clean NiSi(010) surface (indexed in Pnma with b as the shortest axis), F atom (in C4F6, which has no bond to the surface; bonded to C; F-C 1.34 Å; one of 4 alike) of reacted octafluorocyclobutane (split into C4F6 (with no bond to the surface) and 2 × F (on Si)), coverage 0.89 per nm² by r2SCAN ΔSCF on r2SCAN+rVV10 geometries (remark: its lab check passed, but had no case like this; the thin slab distorts; the surface is metastable, as it has a lower form; other products may be lower; a charge-transfer final state, so the main line may lie higher) => F 1s binding energy (referenced to the Fermi level, calibrated to one measured line) 688.02 eV
Si(100)-(2×1), with one H on each dimer atom, F atom (bonded to Ta; F-Ta 1.87 Å; one of 4 alike) of intact adsorbed TaF5, coverage 0.85 per nm² by PBEsol ΔSCF on r2SCAN+rVV10 geometries (remark: its lab check passed, but had no case like this; less sure, as electrons probably drifted into a level that the hole pulls down) => F 1s binding energy (referenced to the vacuum level of the adsorbate-free surface, calibrated to one measured line) 690.54 eV
MIM structure with a monoclinic HfO₂(010) dielectric and TiN(001) electrodes, added F atom (bonded to 2 Hf at 2.06 to 2.26 Å and 1 Ti at 2.16 Å; 2.0 Å into the monoclinic HfO2(010) from the electrode's outer plane) at interstitial F (2.0 Å into the monoclinic HfO2(010) from the electrode's outer plane) in a stack by r2SCAN ΔSCF (remark: atoms' shifts narrowly missed their lab check; one small model of the interface; the stack has a lower, rebuilt form; includes a wider rearrangement of the stack; atoms move off their sites; the oxide's binding energies are probably too high) => F 1s binding energy relative to the Fermi level, calibrated to one measured line 687.06 eV
a-Al₂O₃ on a-SiO₂, added F atom (bonded to 1 Si at 1.63 Å and 1 Al at 2.02 Å with an angle of 121°; 0.3 Å into the amorphous Al2O3 from the interface) at an O vacancy with added F (charge +1; 0.3 Å into the amorphous Al2O3 from the interface) in a stack by PBEsol ΔSCF on HSE06 geometries (remark: atoms' shifts narrowly missed their lab check; one small model of the interface; includes a wider rearrangement of the stack) => energy of the F 1s core level below the valence band maximum (VBM) of amorphous Al₂O₃, calibrated to a single measured line 686.66 eV
a-Si₃N₄ with 4.3 NH₂ sites and 4.3 NH sites per nm² of surface, F atom (in C4F5; bonded to C; F-C 1.37 Å; one of 3 alike) of reacted hexafluorobutadiene (split into C4F5 (on N) and F (on Si)), coverage 0.86 per nm² by HSE06 ΔSCF on r2SCAN+rVV10 geometries (remark: its lab check passed, but had no case like this; one small patch, and a learned potential made the glass; the surface is metastable, as it has a lower form; other products may be lower; less sure, as electrons probably drifted into a level that the hole pulls down) => F 1s binding energy (referenced to the vacuum level of the adsorbate-free surface, calibrated to one measured line) 691.02 eV
amorphous Al₂O₃ surface at a coverage of 7.2 OH per nm², F atom (bonded to Ta; one of 4 alike) of intact adsorbed TaF5, coverage 0.90 per nm² by HSE06 ΔSCF on r2SCAN+rVV10 geometries (remark: its lab check passed, but had no case like this; one small patch, and a learned potential made the glass; the surface is metastable, as it has a lower form; a bond of the surface opens) => F 1s binding energy (referenced to the vacuum level of the adsorbate-free surface, calibrated to one measured line) 689.51 eV
Cu(111) (clean surface), F atom (bonded to Ge, and to Cu of the surface; F-Ge 1.97 Å, F-surface Cu 2.01 Å; one of 2 alike) of intact adsorbed GeF4, coverage 1.14 per nm² by PBEsol ΔSCF on r2SCAN+rVV10 geometries (remark: its lab check passed, but had no case like this; at best metastable, as a reacted form is lower) => F 1s binding energy (referenced to the Fermi level, calibrated to one measured line) 683.01 eV
clean monoclinic HfO₂(1̄11) surface, F atom (bonded to C; one of 6 alike) of intact adsorbed octafluorocyclobutane, coverage 0.76 per nm² by r2SCAN ΔSCF on r2SCAN+rVV10 geometries (remark: its lab check passed, but had no case like this) => F 1s binding energy (referenced to the vacuum level of the adsorbate-free surface, calibrated to one measured line) 694.44 eV
bare AlN (101̄0) substrate, F atom (bonded to Al of the surface; F-surface Al 1.68 Å) of reacted SF6 (split into F3S (on N) and 3 × F (on Al)), coverage 1.08 per nm² by r2SCAN ΔSCF on r2SCAN+rVV10 geometries (remark: its lab check passed, but had no case like this; other products may be lower) => F 1s binding energy (referenced to the vacuum level of the adsorbate-free surface, calibrated to one measured line) 688.70 eV
bare Mo(110), F atom (bonded to 3 Mo of the surface; one of 3 alike) of the adsorbed product of the step WF4* → WF3* + F* (earlier: WF6 dissociates at its bond to F, then the fragment gives F to the face), coverage 0.89 per nm² by RPBE ΔSCF on r2SCAN+rVV10 geometries (remark: its lab check passed, but had no case like this; the product may have lower forms) => F 1s binding energy (referenced to the Fermi level, calibrated to one measured line) 684.54 eV
Co(0001) (clean surface), F atom (bonded to 3 Co of the surface) of the adsorbed product of the step MoF6 → MoF5* + F*, coverage 1.19 per nm² by PBEsol ΔSCF on r2SCAN+rVV10 geometries (remark: its lab check passed, but had no case like this; the product may have lower forms) => F 1s binding energy (referenced to the Fermi level, calibrated to one measured line) 683.80 eV
bare TiN(100), F atom (bonded to Ti of the surface) of the adsorbed product of the step MoF6 → MoF5* + F*, coverage 0.86 per nm² by r2SCAN ΔSCF on r2SCAN+rVV10 geometries (remark: its lab check passed, but had no case like this; the program warned about the relaxation's electronic state; may be in another magnetic state; the product may have lower forms; may include a change of magnetic state) => F 1s binding energy (referenced to the Fermi level, calibrated to one measured line) 683.15 eV
bare RuAl (110) substrate, F atom (bonded to Al and Ru of the surface) of reacted CF (split into C (on Al and Ru) and F (on Al and Ru)), coverage 1.00 per nm² by RPBE ΔSCF on r2SCAN+rVV10 geometries (remark: its lab check passed, but had no case like this; other products may be lower) => F 1s binding energy (referenced to the Fermi level, calibrated to one measured line) 684.16 eV
gaseous bromine trifluoride (BrF3), F atom (bonded to Br; F-Br 1.74 Å), isolated molecule by RPBE ΔSCF on r2SCAN+rVV10 geometries => F 1s ionization potential (IP, relative to vacuum, aligned to one experimental line) 693.63 eV, F 1s XPS chemical shift referenced to the F atom bonded to H in the free HF molecule -0.68 eV
bare monoclinic ZrO2(-111), F atom (in F5W; bonded to W, and to Zr of the surface; F-W 2.08 Å, F-surface Zr 2.14 Å) of reacted WF6 (split into F5W (on O and Zr) and F (on Zr)), coverage 0.75 per nm² by PBEsol ΔSCF on r2SCAN+rVV10 geometries (remark: its lab check passed, but had no case like this; other products may be lower) => F 1s binding energy (referenced to the vacuum level of the adsorbate-free surface, calibrated to one measured line) 690.01 eV
Ru(0001) (clean surface), F atom (bonded to Si, and to Ru of the surface) of intact adsorbed SiMe3F, coverage 0.99 per nm² by r2SCAN ΔSCF on r2SCAN+rVV10 geometries (remark: its lab check passed, but had no case like this; at best metastable, as a reacted form is lower) => F 1s binding energy (referenced to the Fermi level, calibrated to one measured line) 686.01 eV
α-cristobalite SiO₂(101) surface with 4.9 single silanol groups per nm², F atom (bonded to Si; accepting an H bond from O; one of 2 alike) of intact adsorbed SiF2, coverage 0.61 per nm² by r2SCAN ΔSCF on r2SCAN+rVV10 geometries (remark: its lab check passed, but had no case like this; at best metastable, as a reacted form is lower) => F 1s binding energy (referenced to the vacuum level of the adsorbate-free surface, calibrated to one measured line) 691.76 eV
amorphous InGaZnO₄ surface at a coverage of 6.9 OH per nm², F atom (in F6Mo; bonded to Mo, and to Zn of the surface) of reacted MoF6 (turned into F6MoO (with O from the slab, on In and Zn)), coverage 0.86 per nm² by r2SCAN ΔSCF on r2SCAN+rVV10 geometries (remark: its lab check passed, but had no case like this; one small patch, and a learned potential made the glass; the surface is metastable, as it has a lower form; other products may be lower) => F 1s binding energy (referenced to the vacuum level of the adsorbate-free surface, calibrated to one measured line) 689.90 eV
TaN(100) (cubic, clean, distorted), F atom (in CF2; bonded to C; one of 2 alike) of reacted CF4 (split into CF2 (on Ta) and 2 × F (on Ta)), coverage 0.65 per nm² by PBEsol ΔSCF on r2SCAN+rVV10 geometries (remark: its lab check passed, but had no case like this; the thin slab distorts; the surface is metastable, as it has a lower form; the slab is probably too thin, so it may be 0.4 eV off; other products may be lower) => F 1s binding energy (referenced to the Fermi level, calibrated to one measured line) 686.80 eV
bare C54-TiSi2(001), F atom (bonded to Ti of the surface) of reacted octafluorocyclobutane (split into F (on Ti), C4F5 (on Ti) and 2 × F (on Si and Ti)), coverage 0.64 per nm² by r2SCAN ΔSCF on r2SCAN+rVV10 geometries (remark: its lab check passed, but had no case like this; the thin slab distorts; the surface is metastable, as it has a lower form; other products may be lower) => F 1s binding energy (referenced to the Fermi level, calibrated to one measured line) 683.57 eV
bare W(110), F atom (bonded to 2 W of the surface) of reacted MoF6 (split into F4Mo (on W) and 2 × F (on W)), coverage 0.88 per nm² by PBEsol ΔSCF on r2SCAN+rVV10 geometries (remark: its lab check passed, but had no case like this; other products may be lower) => F 1s binding energy (referenced to the Fermi level, calibrated to one measured line) 684.48 eV